With HSE06, we obtain for CsTlCo2Cl8 (space group P-1) a calculated E_gap of 2.03 eV.